{"compound": "β-Si3N4(0001) with 6.0 NH2/nm² and 6.0 NH/nm²", "system": "band of the N-H stretch of hydrogen-bonded NH2 bonded to Si (the higher in wavenumber of 2 such; one mode per cell) at the reacting site after the step N-HfCl(NH2)2* + NH3 → N-Hf(NH2)3* + HCl (earlier: HfCl4 binds at N-H and loses Cl as HCl, then NH3 replaces the grafted group's Cl with NH2, releasing HCl (twice)), in-plane cell area of 1.5 nm²", "method": "PBEsol", "remark": "the product may have lower forms", "bond length averaged over the stretching bonds [Å]": 1.041}
{"compound": "4H-SiC", "system": "Hg(Si), 4H polytype, charge 0, spin 1, on the hexagonal site of Si, about Cs symmetry, nucleus: C with 4 Si at 1.88 to 1.89 Å, 2.88 Å from the atom with the most spin, mean of 2 alike", "method": "HSE06", "A_iso(¹³C) [MHz]": 7.34, "anisotropic ¹³C HFC A_aniso (A∥ = A_iso + 2A_aniso) [MHz]": 2.50, "spin density integrated over the atom's Voronoi cell [electrons]": 0.045, "local s-channel spin population (PAW-sphere projection) [electrons]": 0.003, "l = 1 component of the spin population in the atom's PAW sphere [electrons]": 0.026}
{"compound": "HfZrO4", "space_group": "Pc", "system": "C on O's site next to N on O's site, polar orthorhombic phase, Hf and Zr in alternate (001) planes, charge 0, spin 1/2, on the O site with 2 Hf and 2 Zr at a mean 2.19 Å and the O site with 2 Hf and 2 Zr at a mean 2.19 Å, about C1 symmetry, nucleus: Hf with 6 O at 2.02 to 2.26 Å and 1 N at 2.56 Å, 3.6 Å from the atom with the most spin", "method": "PBEsol on HSE06 geometries", "remark": "the isotropic part lacks core polarization", "¹⁷⁷Hf isotropic hyperfine parameter a_iso [MHz]": 30.7, "¹⁷⁷Hf dipolar HFC A_dip (A∥ = A_iso + 2A_dip) [MHz]": 2.96}
{"compound": "amorphous multicomponent oxide with In, Ga and Zn cations in a mole ratio of 1:4:1", "system": "In atom (bonded to 5 O; 3.87 Å from the defect) at an O vacancy (charge 0; the missing O was bonded to 3 Ga; nearest metals Ga at 1.4 Å, Ga at 1.7 Å, Ga at 2.4 Å, Ga at 3.5 Å and In at 3.6 Å)", "method": "LAK on r2SCAN geometries", "remark": "such values missed their lab check, which had only other elements; a learned potential made the glass", "¹¹⁵In quadrupole coupling C_Q (eQV_zz/h) [MHz]": 122}
{"compound": "bare CoSi2(111), ending in a Si-Co-Si trilayer", "system": "ordered monolayer of the thiol C4H10S (R-SH → RS* + ½ H2, R = butyl), molecules packed at 5.47 per nm², 2 to a cell", "method": "optB88-vdW on rev-vdW-DF2 geometries", "remark": "not checked against measurements; noisy by about 0.05 eV", "work function of the surface without the monolayer [eV]": 5.31}
{"compound": "α-cristobalite SiO2(101) surface with 4.9 single silanol groups per nm²", "system": "band of the O-H stretch of hydrogen-bonded OH2 bonded to La (one mode per cell) at the reacting site after the step La-O-H* + Hf(NMe2)4 → La-O-Hf(NMe2)3* + HNMe2 (earlier: LaCp3 binds at O-H and loses Cp as CpH, then H2O replaces the grafted group's Cp with OH, releasing CpH (twice)), in-plane cell area of 1.6 nm²", "method": "PBEsol", "remark": "not checked against measurements; another conformer than in r2SCAN+rVV10; other bonds also changed, which the equation doesn't show; the product may have lower forms; rough, from few k-points", "in-plane IR intensity per cell (x + y) [km/mol]": 42}
{"compound": "H-Ge(100) surface (2×1, 1 H on each dimer atom)", "system": "etch step (*Ge)2GeH2 → the surface without it + GeH2(g) (GeH2 leaving; once the site has reacted with 1 H2), simulation cell of 1.28 nm²", "method": "HSE06-D3(BJ)//r2SCAN+rVV10 with a ωB97M-V cluster correction", "remark": "r2SCAN+rVV10 missed its lab check on desorption", "ΔEr (final state: separated products) [eV]": 4.14}
{"compound": "reaction Rh(EtCp)(chd)* + H* → Rh(chd)* + EtCpH* on Rh(211)", "system": "EtCpH: 1-ethylcyclopentadiene, chd: 1,3-cyclohexadiene", "method": "harmonic transition-state theory on optB88-vdW//rev-vdW-DF2", "remark": "the same calculation in rev-vdW-DF2 missed its lab check on barriers; an adsorbate's ring lies on the surface, and has nearly left its metal; the path may rise further; only an estimate, as no saddle converged", "log10 of the forward rate constant in site⁻¹ s⁻¹ at 200 °C and unit coverages": -16.4, "log10 of the forward rate constant in site⁻¹ s⁻¹ at 300 °C and unit coverages": -11.1, "log10 of the forward rate constant in site⁻¹ s⁻¹ at 400 °C and unit coverages": -7.4}
{"compound": "fluorinated bixbyite In2O3(111), with 10.1 F per nm²", "system": "etch step *InF4 + HCl(g) → *InF4-Cl + H (on 1 F) (HCl splitting its H-Cl bond), 1.78 nm² cell", "method": "RPBE//r2SCAN+rVV10", "remark": "not checked against measurements; a barrierless path may exist; the surface has many forms, and lower ones may exist", "Ea (from the adsorbed state) [eV]": 0.12, "transition state energy ETS referenced to the free reactants [eV]": 0.11}
{"compound": "the gas-phase protolysis GeCl(NH2)3 + NH3 → Ge(NH2)4 + HCl", "method": "transition-state theory with Eckart tunneling on PBE0-D3(BJ)//ωB97X-D3(BJ)", "remark": "the same calculation in ωB97M-V missed its lab check on rates", "log₁₀ of the second-order rate constant (cm³ molecule⁻¹ s⁻¹) in the infinite-pressure limit at 100 °C": -19.9, "log₁₀ of the second-order rate constant (cm³ molecule⁻¹ s⁻¹) in the infinite-pressure limit at 200 °C": -17.9, "log₁₀ of the second-order rate constant (cm³ molecule⁻¹ s⁻¹) in the infinite-pressure limit at 300 °C": -16.7, "log₁₀ of the second-order rate constant (cm³ molecule⁻¹ s⁻¹) in the infinite-pressure limit at 400 °C": -16.1}
{"compound": "Ga3AlP4", "space_group": "P-43m", "system": "O(i), ordered alloy", "method": "r2SCAN", "Bader charge on O for defect charge state q = 0 [e]": -1.66, "Bader charge on O for defect charge state q = -2 [e]": -1.48}
{"compound": "MgZnSe2", "space_group": "P-4m2", "system": "P(i), atomically ordered alloy, growth limit most favourable to defect formation, phosphorus chemical potential of 0 eV measured from the element", "method": "r2SCAN+rVV10 with HSE06 band edges", "remark": "a lower state may be missing; an unsure finite-size correction; not checked against measurements", "energy of formation for net charge +5 with the electron chemical potential at the VBM [eV]": 1.70, "energy of formation for net charge +4 with the electron chemical potential at the VBM [eV]": 1.20}
{"compound": "the reaction HCOOH* → COOH* + H* on Ru(0001) precovered with 0.6 cymene per nm²", "system": "1.59 nm² cell, cymene: p-cymene", "method": "rev-vdW-DF2", "remark": "this method missed its lab check on clean surfaces' barriers; the clean surface's cell may differ in width", "transition-state energy relative to that on the clean surface, both referenced to the gas phase [eV]": 0.09}
{"compound": "gas-phase dissociation RuH(hfac)(CO)2 → RuH(CO)2 + hfac", "system": "hfac: hexafluoroacetylacetonato", "method": "PBE0-D3(BJ)//ωB97X-D3(BJ)", "remark": "not checked against measurements", "bond strength (BDE, 0 K) [eV]": 4.72}
{"compound": "Mo atom inserted into amorphous Al3O3N", "system": "+3 charge state, Fermi level at the middle of the gap, averaged over supercells using the most stable site in each", "method": "r2SCAN+rVV10 on r2SCAN geometries", "remark": "not checked against measurements; a learned potential made the glass; the glass settled further in some cells", "solution energy relative to bulk Mo [eV]": 4.17, "dissolution energy with respect to a free Mo atom [eV]": -1.82}
{"compound": "CN adsorbed on Si-terminated Mo3Si(110) with 17.7 × 10¹⁴ atoms/cm² of predeposited Si", "system": "in-plane cell area 1.35 nm²", "method": "r2SCAN+rVV10//rev-vdW-DF2", "remark": "the same calculation in rev-vdW-DF2 missed its lab check on clean surfaces; the surface itself rearranges; the search may have missed a lower arrangement of the layer", "formation energy referenced to gas-phase CH4, NH3 and H2 [eV]": 3.18, "shift in adsorption energy vs. the clean surface (positive if weaker) [eV]": 0.31}
{"compound": "ZrSi2", "space_group": "Cmcm", "system": "Ti diffusion by exchange with a vacancy, replacing Zr, paired with a vacancy on the Zr sublattice, axis lengths c < a < b", "method": "RPBE on r2SCAN geometries", "remark": "the same calculation in r2SCAN missed its lab check", "Ea for diffusion at constant cv [eV]": 4.57}
{"compound": "InSb (F-43m) with Ge on 3.12% of the Sb sites (4.5×10²⁰ cm⁻³)", "system": "periodic array of neutral dopants, at the undoped r2SCAN+rVV10 lattice", "method": "r2SCAN", "remark": "the same calculation in HSE06 missed its lab check", "relative SOC shift of the hole optical mass in the pristine crystal under equivalent rigid-band hole doping [%]": 25}
{"compound": "gas-phase reaction Mo(cyclo[CH2CHCHCHCHCHCH])(CO)2 + Si(OH)(OSiH3)3 → MoH(OSi(OSiH3)3)(cyclo[CH2CHCHCHCHCHCH])(CO)2", "system": "second reactant: a molecular model of a lone silanol; surface modeled: silica", "method": "transition-state theory with Eckart tunneling on ωB97M-V//ωB97X-D3(BJ)", "remark": "not checked against measurements; overstated, as the saddle lies below the reactants", "log10 of the reaction efficiency k/k_coll at 100 °C in the high-pressure limit": -6.8, "log10 of the reaction efficiency k/k_coll at 200 °C in the high-pressure limit": -7.0, "log10 of the reaction efficiency k/k_coll at 300 °C in the high-pressure limit": -7.1, "log10 of the reaction efficiency k/k_coll at 400 °C in the high-pressure limit": -7.2}
{"compound": "one Nb-for-Si substitution 1.5 Å deep in IrSi(011) with Si termination", "system": "crystal axes b, a, c in order of increasing length", "method": "BEEF-vdW on rescaled rev-vdW-DF2 geometries", "remark": "the same calculation in rev-vdW-DF2 missed its lab check on pure metals; a whole plane shifted sideways, so it may depend on the slab's size; reference state: a whole plane shifted sideways, so it may depend on the slab's size", "segregation energy relative to the equivalent site 4.5 Å below the surface (negative if this site is favored) [eV]": 0.02}
{"compound": "ZrB2", "space_group": "P6/mmm", "system": "Re hopping between interstitial positions", "method": "r2SCAN", "remark": "not checked against measurements", "migration energy in the (001) plane [eV]": 2.85, "activation energy for migration in three dimensions [eV]": 3.04, "energy of the true interstitial relative to the lowest-energy configuration, in which it occupies a host site [eV]": 1.41, "direct interstitial hopping barrier (no intermediate substitutional configuration) [eV]": 1.57}
{"compound": "gaseous W(NH2)2", "system": "name: diamidotungsten", "method": "G0W0@ωB97X-D3(BJ)//ωB97X-D3(BJ)", "remark": "not checked against measurements; a ground state's spin is unsure", "binding energy of occupied level 7 counted down from the HOMO, degenerate levels counted once [eV]": 10.0, "binding energy of occupied level 8 counted down from the HOMO, degenerate levels counted once [eV]": 12.4, "binding energy of occupied level 9 counted down from the HOMO, degenerate levels counted once [eV]": 14.1, "binding energy of occupied level 10 counted down from the HOMO, degenerate levels counted once [eV]": 14.4, "binding energy of occupied level 11 counted down from the HOMO, degenerate levels counted once [eV]": 16.0, "binding energy of occupied level 12 counted down from the HOMO, degenerate levels counted once [eV]": 25.7}
{"compound": "hexagonal La2O3", "space_group": "P-3m1", "system": "N(O)–Al(La) pair, charge 0, spin 1/2, on the O site with 6 La at a mean 2.73 Å, about Cs symmetry, nucleus: Al with 4 O at 1.79 to 1.81 Å, part of the defect, 3.57 Å from the atom with the most spin", "method": "DD-PBE0 on HSE06 geometries", "remark": "this charge is never the stable one", "aluminum-27 nuclear quadrupole coupling eQV_zz/h [MHz]": 8.59, "spin density integrated over the atom's Voronoi cell [electrons]": -0.001}
{"compound": "interstitial oxygen in a stack of amorphous Al2O3 sandwiched between Ru(0001) electrodes", "system": "3.6 Å from the outer electrode plane, interface 1, amorphous Al2O3 region, 10.5×10¹³ per cm²", "method": "LAK", "remark": "one site in one model; the defect moves or rebonds away from this site; includes a wider rearrangement of the stack; only one void was searched; not checked against measurements", "defect formation energy at the electrode Fermi level, referenced to O2 molecules [eV]": -2.99}